Compound & Symmetry & System & Functional & Remark & Result \\
\hline
NdW$_6$Se$_8$ & R$\bar{3}$ & - & r²SCAN+rVV10 & - & E$_{form}$ -0.6 eV atom⁻¹ \\
Li$_6$WO$_6$ & R$\bar{3}$ & spin-unpolarized & r2SCAN meta-GGA & - & volume 9 Å3/atom \\
double perovskite Ba$_2$NiMoO$_6$ & - & temperature: 300 & Boltzmann equation in r²SCAN+U & - & mean phonon Γ/ω at 300 K (r2SCAN+U BTE) 1.48 %; off-diagonal share of the phonon thermal conductivity at 300 K in an r2SCAN+U BTE calculation 4.71 % \\
B20-type MnGe & - & - & r2SCAN meta-GGA & - & rms Fermi velocity 2.39 10⁵ m/s; plasma frequency along the a axis 2.05 eV; plasma energy along the b direction 2.05 eV; plasma frequency along the c axis 2.05 eV \\
Cu$_4$MnS$_4$ & I$\bar{4}$2m & - & Boltzmann equation in r²SCAN & - & Wigner coherence term as a fraction of the total lattice thermal conductivity at 300 K (r2SCAN, Boltzmann transport) 2.33 %; mean relative phonon linewidth at 300 K (r2SCAN) 3.1 % \\
wurtzite CdSe & P63mc & - & AMSET without the carriers' screening of phonons (r²SCAN's bands fitted to HSE06's, with spin-orbit coupling) & - & AMSET electron drift mobility at T = 600 K 162 cm² V⁻¹ s⁻¹; maximum n-type power factor at 600 K (AMSET) 3.8 μW/(cm K²); S (AMSET, n$_e$ = 10¹⁹ cm⁻³, T = 600 K) -141 uV/K; maximum figure of merit zT under electron doping at 600 K using an assumed lattice thermal conductivity 0.19; electron mobility μ$_e$ at 600 K along the second-highest-mobility axis (AMSET) 158 cm² V⁻¹ s⁻¹; 1/τ$_{POP}$ (electrons, pure crystal, 600 K) 80.0 per ps \\
Pt2In3 & P-3m1 & wavelength: 633, thickness: 10 & r²SCAN+rVV10 & - & plasma energy (minimum over polarisation directions) 4.28 eV; middle principal plasma frequency normalised by the highest 1; spectral reflectance at 633 nm 54 %; plasmonic quality factor −ε$_1$/ε$_2$ at 633 nm 0.00; CIE 1976 lightness (L*) 79; CIE a* 0.00 \\
GaAl$_2$P$_3$ & P3m1 & temperature: 300 & Boltzmann equation in r²SCAN+rVV10 & - & average lattice thermal conductivity at 300 K (r2SCAN+rVV10) 52.0 W/m-K; r2SCAN BTE phonon thermal conductivity κ$_{ph}$ in the direction of poorest heat conduction at 300 K 37.64 W/m-K; anisotropy factor κ$_{lat}$(max)/κ$_{lat}$(min) at T = 300 K from the BTE with the r2SCAN meta-GGA 1.57; mean relative phonon linewidth at 300 K (BTE, r2SCAN) 0.45 %; Wigner coherence term as a fraction of the total lattice thermal conductivity at 300 K (r2SCAN, Boltzmann transport) 0.30 % \\
Er$_2$NiGe & P2$_1$/m & - & r2SCAN meta-GGA & 4f levels left out & theoretical bandgap energy 0.0 eV \\
orthorhombic Zr$_3$N$_4$ & - & - & DD-r²SCANH with spin-orbit coupling & - & energy by which the lowest direct gap exceeds the band gap with the DD-r2SCANH functional 0.03 eV \\
Y$_2$Hf$_2$O$_7$ pyrochlore & - & - & r²SCAN+rVV10 & - & volume 13 Å3/atom \\
L12 ScAl$_3$ & Pm$\bar{3}$m & - & r2SCAN meta-GGA & - & volume 17 Å3/atom \\
Y$_2$Pd$_7$Al$_{12}$ & P$\bar{6}$ & - & r2SCAN meta-GGA & - & bulk elastic modulus 125 GPa \\
GaNbI$_8$(101) surface & Cmcm & - & r²SCAN+U & - & surface energy γ 0.0 J m⁻² \\
CdInSbTe & Pmn2$_1$ & - & r2SCAN meta-GGA & - & rigidity modulus 18 GPa; Young's modulus (Y) 47 GPa \\
Ti$_5$CuSb$_3$(11$\bar{2}$2) surface & P6$_3$/mcm & - & r2SCAN meta-GGA & - & workfunction 4.0 eV \\